First-principles data

Mg2CdZnO4 [R-3m], neutral Zn vacancy (V_Zn), 32-site supercell, all Δμ = 0 relative to the elemental phases by DFT-PBEsol => formation energy 5.35 eV
Nb2AsP(010) surface [Pc], 14.5 Å thick film by DFT-PBEsol (remark: doubtful: it includes the strain energy of another functional's geometry) => surface energy 2.18 J/m²
PdNiGeSi(110) surface [Pmm2], 7.0 Å thick film by PET-OMat-S (machine-learned potential) => surface energy 0.70 J/m²
GaSe, As substituting for Se in a sheet, 1 in 18 by DFT-PBE (remark: doubtful: the moment doesn't fit the electron count, so bands are partly filled on this k-mesh) => net spin moment of the cell 0.500 μB, largest spin moment on one atom 0.082 μB